Crystal & System & Functional & Remark & Result \\
\hline
a perfect crystal of hcp Ru & pulled normal to (21-30) at 0 K with the lateral lattice held and no shear, in its smallest cell, which allows no slip, tension positive & PBEsol & - & stress along the loading direction at 0% strain 0.1 GPa; stress along the loading direction at 3% strain 16.7 GPa; stress along the loading direction at 6% strain 28.8 GPa; stress along the loading direction at 9% strain 37.3 GPa; stress along the loading direction at 12% strain 43.0 GPa; stress along the loading direction at 15% strain 46.4 GPa \\
interstitial B at the Σ9 (221)[1-10] symmetric tilt grain boundary in CsCl-type NiAl & one B atom per 0.25 nm² of boundary, pulled along its normal at 0 K with the lateral lattice held, 56-site bicrystal 4.0 Å across at its narrowest with boundaries 14 Å apart, strain counted from the clean bicrystal's length, tension positive & RPBE & a lower structure of the boundary may exist; a rearranged structure's, as it has already given way in part & stress along the loading direction at 18% strain 13.3 GPa; stress along the loading direction at 21% strain 15.0 GPa; stress along the loading direction at 24% strain 16.2 GPa; stress along the loading direction at 24.75% strain 14.9 GPa; stress along the loading direction at 25.5% strain 14.8 GPa \\